Calculated properties

Ni2La3B2N3 (I4/mmm, #139), partner: Ti(0001), face: (0 0 1) by r²SCAN -> W_adh with Ti(0001) (DFT, r²SCAN) 2.16 J/m^2, ratio of work of adhesion to work of cohesion for the interface with Ti(0001) (DFT-r2SCAN) 0.489